DFT results

r²SCAN-D4//ωB97X-D3(BJ) gives gaseous MnF (name: manganese monofluoride) (remark: not checked against measurements) a vertical ionization energy of 8.28 eV, an adiabatic ionization energy of 8.13 eV, a vertical electron affinity of 0.93 eV, an adiabatic electron affinity of 0.94 eV and an anion vertical detachment energy of 0.99 eV.
ωB97M-V//ωB97X-D3(BJ) predicts that gaseous RuClBr3 (name: tribromochlororuthenium) (remark: not checked against measurements) has a vertical ionization energy of 9.41 eV, an adiabatic ionization energy of 9.38 eV and a vertical electron affinity of 3.16 eV.